Computed values

Compound, Space group, Theory, Remark, "E_mix (ref. VRu and CrRu, both Pm-3m) [meV atom⁻¹]"
V3CrRu4, Im-3m, PBEsol, doubtful: the cell and its end members may not have kept one structure, -24.29